Calculations on C trapped at a vacancy of Co in CoAl in Pm-3m (C next to 1 Co and 4 Al) with r2SCAN meta-GGA (remark: run without spin, though r2SCAN would give the crystal moments) yield a shortest C-Co distance of 1.93 Å, a shortest C-Al distance of 2.04 Å and a distance of C from the nearest ideal Co site (a vacated one) of 0.96 Å.